Computed values

## an O dangling bond (backed by one Si) with added CH3 near the interface of SiO2 on Si0.75Ge0.25(001) strained to Si, 5.4 Å into the amorphous SiO2 from interface 1
r²SCAN results
remark: one site in one model; the site was built around H, so may be tight; a lower structure may be missing; not checked against measurements
CH3 binding energy (positive = bound), free-radical reference, Fermi level at the top of the Si0.75Ge0.25 valence band: 3.33 eV
E_bind (gas-phase CH3 radical reference, >0 = bound), E_F at midgap of Si0.75Ge0.25: 3.05 eV
E_b(CH3) relative to the isolated CH3 radical, E_b > 0 if bound, E_F = E_C of Si0.75Ge0.25: 2.76 eV